DFT results

| Formula | Theory | Nearest-neighbour Mo_ads–Si_surf distance [Å] | Minimum Mo(ads)-Mo(surf) bond distance [Å] | Nearest-neighbour N_ads–Si_surf distance [Å] | Adsorbate Mo–N bond length [Å] | r_max(C–N), adsorbate-internal bonds [Å] |
|---|---|---|---|---|---|---|
| Mo(N(CH3)2) adsorbed on Si-terminated tetragonal MoSi2(112) | rev-vdW-DF2 | 2.48 | 3.17 | 1.85 | 2.28 | 1.48 |